{"compound": "Ni(CH3N(CH3)CHCH(CH3)O)/NiSi(111) (Ni/Si-terminated)", "method": "rev-vdW-DF2", "Ni-N bond length within the adsorbate [Å]": 2.01, "longest C-N bond length within the adsorbate [Å]": 1.47}